Na$_2$VOF$_4$ (space group C2/c) / r2SCAN+U shifted to the HSE06 gap / refractive index at 589 nm (at 3° from c) 1.45 / refractive index at 589 nm (along b) 1.49 / refractive index at 589 nm (nearly perpendicular to the bc plane) 1.64
C4H4CoN2O10V4 (space group P21/m) / r2SCAN+rVV10 shifted to the HSE06 gap / refractive index at 589 nm (along b) 2.98 / refractive index at 589 nm (nearly perpendicular to the ab plane) 2.40 / refractive index at 589 nm (at 7° from a) 2.47
tetragonal tungsten bronze Ba$_3$TiNb$_4$O$_{15}$ / r2SCAN shifted to the HSE06 gap / refractive index at 589 nm (across c) 2.26 / refractive index at 589 nm (along c) 2.24 [lab value: refractive index = 2.448 (at 435.8 nm, in the basal plane, 298 K), refractive index = 2.293 (at 589.3 nm, along c, 298 K)]
K$_8$I$_3$BrCl$_4$ (space group R$\bar{3}$m) / r2SCAN shifted to the HSE06 gap + SOC / refractive index at 589 nm (across c) 1.66 / refractive index at 589 nm (along c) 1.67
Li$_2$SeO$_4$·H$_2$O (space group P2$_1$) / r2SCAN shifted to the HSE06 gap / refractive index at 589 nm (at 51° from a) 1.56 / refractive index at 589 nm (at 34° from c) 1.58 / refractive index at 589 nm (along b) 1.59
C$_4$H$_{12}$N$_4$O$_6$ (space group C2/c) / r2SCAN+rVV10 shifted to the HSE06 gap / refractive index at 589 nm (at 3° from c) 1.47 / refractive index at 589 nm (nearly perpendicular to the bc plane) 1.67 / refractive index at 589 nm (along b) 1.68
Na$_2$CaPuBr$_8$ (space group P2/m) / r2SCAN+rVV10 shifted to the HSE06 gap / refractive index at 589 nm (at 34° from a) 1.82 / refractive index at 589 nm (along b) 1.88 / refractive index at 589 nm (at 36° from c) 2.12
Ba$_3$Mn$_2$HfO$_9$ (space group P6$_3$/mmc) / r2SCAN+U shifted to the HSE06 gap / refractive index at 589 nm (across c) 2.25 / refractive index at 589 nm (along c) 2.33
TlAuVCl$_6$ (space group P1) / r2SCAN+U+rVV10 shifted to the HSE06 gap / refractive index at 589 nm (at 65° from a) 2.12 / refractive index at 589 nm (at 26° from b) 2.15 / refractive index at 589 nm (at 38° from a) 2.54
CsZnF$_4$ (space group C2/c) / r2SCAN shifted to the HSE06 gap / refractive index at 589 nm (along b) 2.20 / refractive index at 589 nm (along c) 2.22 / refractive index at 589 nm (perpendicular to the bc plane) 4.99
LaAgTeSe (space group R$\bar{3}$m) / r2SCAN+rVV10 shifted to the HSE06 gap / refractive index at 589 nm (across c) 3.26 / refractive index at 589 nm (along c) 3.14
Nb$_3$I$_7$Br (space group Cm) / r2SCAN+rVV10 shifted to the HSE06 gap / refractive index at 589 nm (perpendicular to the ab plane) 2.76 / refractive index at 589 nm (along b) 3.36 / refractive index at 589 nm (along a) 3.48
FePO4·2H2O (space group P21/c) / r2SCAN+U shifted to the HSE06 gap / refractive index at 589 nm (nearly perpendicular to the ab plane) 1.69 / refractive index at 589 nm (along b) 1.73 / refractive index at 589 nm (at 10° from a) 1.73 [lab value: refractive index = 1.72 (phosphosiderite, at 589 nm, mean index)]
DL-alanine (C$_3$H$_7$NO$_2$) / r2SCAN+rVV10 shifted to the HSE06 gap / refractive index at 589 nm (along a) 1.57 / refractive index at 589 nm (along b) 1.63 / refractive index at 589 nm (along c) 1.59
Cs$_2$K$_2$OCl$_2$ (space group I4/mmm) / r2SCAN+rVV10 shifted to the HSE06 gap / refractive index at 589 nm (across c) 1.62 / refractive index at 589 nm (along c) 1.77
C10H14CdN4O4 (space group P-1) / r2SCAN+rVV10 shifted to the HSE06 gap / refractive index at 589 nm (at 56° from b) 1.52 / refractive index at 589 nm (at 30° from c) 1.75 / refractive index at 589 nm (at 38° from a) 1.78